| compound | symmetry | case | theory | atomic volume [Å^3/atom] |
|---|---|---|---|---|
| Ti3Zr2Pb5O15 | Cm | - | DFT-r2SCAN | 13.5 |
| Ga16Ge32Sb16Cl | P2 | no spin | r2SCAN+rVV10 | 25.7 |
| Hf2Sr3O7 | Ccce | - | r2SCAN+rVV10 | 14.4 |
| IrV3O9 | C2/c | - | DFT-r2SCAN | 15.4 |